Compound & Symmetry & System & Functional & Remark & Result & experiment \\
\hline
TaNbW2C3 & R3m & neutral W vacancy (3-fold site), 28-atom cell & r²SCAN+SOC & - & N(E) within ~0.4 eV of E_F 0.369 states/eV per atom & - \\
ZrW2MoSe8 & Pmm2 & - & DFT (LDA) & doubtful: it includes the strain energy of another functional's geometry & formation energy -0.7 eV atom⁻¹ & - \\
HfNAt & #59 & two-dimensional structure, 2 layers thick & HSE06+D3 & - & theoretical lowest direct bandgap 1.968 eV; orientationally averaged effective hole mass (harmonic average) 0.224 m_0 & - \\
Hf2Nb2WC5 & R3m & neutral O interstitial, 40-atom cell & DFT-PBEsol & - & N(E) within ~0.4 eV of E_F 0.291 states/eV per atom & - \\
(10-10)-oriented YScPt surface & #189 & slab thickness = 18.3 Å & DFT-HSE06 & doubtful: it includes the strain energy of another functional's geometry & surface formation energy 1.3 J/m² & - \\
W2Mo3S6Se4 & #8 & two-dimensional structure, 2 layers thick & HISS+SOC & - & ionization potential (IP) 5.8 eV & - \\
(001)-oriented CoPSe surface & #198 & slab thickness = 5.5 Å & PET-OMat-S (machine-learned potential) & - & surface formation energy 0.4 J/m² & - \\
Sc2Te3 & #2 & neutral missing Te atom (site 1 of 6), calculated in a cell of 40 atoms & r²SCAN+D3(BJ) & doubtful: the moment doesn't fit the electron count, so bands are partly filled on this k-mesh & theoretical gap between the highest occupied and lowest unoccupied levels 0.000 eV & - \\
(110)-oriented Pt2NiAg surface & #123 & slab thickness = 3.9 Å & DFT-r2SCAN & - & N(E) within ~0.2 eV of E_F 0.967 states/eV per atom; electron spin polarization in an energy window around E_F -58.66 %; largest local spin magnetic moment μ_spin 1.196 μB & - \\
ScInGaN3 & P3m1 & Cd substituting for Sc (site 2 of 2), 1 in 6 & DFT-r2SCAN & - & energy of substitution 6.1 eV & - \\
NbMo3Se6Te2 & P3m1 & I substituting for Te (site 1 of 2), 1 in 8 & optB88-vdW & doubtful: it includes the strain energy of another functional's geometry & energy of substitution 0.6 eV & - \\
(110)-oriented FeCoNi surface & #123 & slab thickness = 5.2 Å & optPBE-vdW & - & vacuum work function 4.8 eV & - \\
TiMoSTe3 & P3m1 & Ta substituting for Ti, 1 in 4 & r²SCAN50 & doubtful & theoretical largest energy gap near the Fermi level 0.279 eV; theoretical gap between the highest occupied and lowest unoccupied levels 0.000 eV; total magnetization of the cell 0.500 μB; largest local spin magnetic moment μ_spin 1.705 μB & - \\
Sr2MgPoO6 & #12 & neutral missing O atom (3-fold site), 30-atom cell, μ_i = μ_i(pure element) & OFR2 & doubtful: it includes the strain energy of another functional's geometry & E_form 2.1 eV & - \\
Ge2Si3C2 & Cm & neutral Ge vacancy (site 3 of 4), 42-atom cell, from the pure elements & DFT-HSE06 & doubtful: it includes the strain energy of another functional's geometry & E_form 4.9 eV & - \\
InAs & P42/mnm & (001) surface, 4.3 Å film & mTASK & - & ionization potential (IP) 5.5 eV & InAs (F-43m): ionisation energy = 5.42 eV \\
WRhPt3Ni & #63 & - & PET-OMat-S (machine-learned potential) & - & lowest zone-center optical phonon frequency (negative if imaginary) 56.80 1/cm & - \\
MgY2F8 & C2/m & (010) surface, 10.5 Å film & r²SCAN+D3(BJ)+SOC & doubtful: it includes the strain energy of another functional's geometry & surface formation energy 0.9 J/m² & - \\
Y2RuNi3Si4 & P-4m2 & Mn substituting for Ni (4-fold site), 1 in 12 & DFT-PBEsol & - & energy of substitution 0.9 eV & - \\
Bi2SSe2 & - & two-dimensional structure & GAM & doubtful & ionization potential (IP) 6.3 eV & - \\
SrCuO4 & P-1 & - & HLE16 & - & theoretical lowest direct bandgap 0.892 eV & - \\
Zr3GaN & #63 & O atom occupying a N lattice site, 1 in every 6 substituted & DFT-r2SCAN & - & cell parameter a 3.406 Å; unit-cell parameter b 11.38 Å; length of lattice vector c 8.836 Å; average bond length at the dopant site (6 nearest neighbors) 2.305 Å; per-atom volume change ΔV/V_0 -0.220 % & - \\
SiGe & #187 & Sn atom occupying a Ge lattice site (site 1 of 3), 1 in every 24 substituted & DFT (LDA) & doubtful: it includes the strain energy of another functional's geometry & energy of substitution 0.4 eV & - \\
(100)-oriented CoCu5Al surface & #107 & slab thickness = 3.9 Å & DFT-PBEsol & - & N(E) within ~0.2 eV of E_F 0.586 states/eV per atom; electron spin polarization in an energy window around E_F -15.95 %; largest local spin magnetic moment μ_spin 1.849 μB & - \\
(110)-oriented La4YIn5 surface & #123 & slab thickness = 10.8 Å & DFT-PBEsol & - & vacuum work function 3.0 eV & - \\
Co4Zn & I4/m & - & DFT-HSE06 & doubtful: it includes the strain energy of another functional's geometry & formation energy -0.1 eV atom⁻¹ & - \\
(100)-oriented LaCo2Ga5 surface & #71 & slab thickness = 9.9 Å & r²SCAN+rVV10 & - & surface formation energy 1.6 J/m² & - \\
Zr10Ga3Sb3 & #189 & neutral missing Zr atom (8-fold site), calculated in a cell of 32 atoms & DFT-HSE06 & - & N(E) within ~0.4 eV of E_F 0.468 states/eV per atom & - \\
K2NaBi & #194 & - & DFT-PBEsol & - & V/N 39 Å³ per atom & - \\
Ba2CuO3 & #71 & As atom occupying a Cu lattice site, 1 in every 5 substituted & DFT-PBEsol & - & energy of substitution -0.8 eV & - \\
Rh4SiP & R-3m & As substituting for P, 1 in 4 & DFT-r2SCAN & - & cell parameter a 3.939 Å; length of lattice vector c 19.20 Å; average bond length at the dopant site (8 nearest neighbors) 2.438 Å; per-atom volume change ΔV/V_0 1.301 % & - \\
Ga3Al3N2P4 & #6 & neutral missing Al atom (site 1 of 3), calculated in a cell of 24 atoms & DFT-PBEsol & doubtful: the moment doesn't fit the electron count, so bands are partly filled on this k-mesh & total magnetization of the cell 0.624 μB; largest local spin magnetic moment μ_spin 0.095 μB & - \\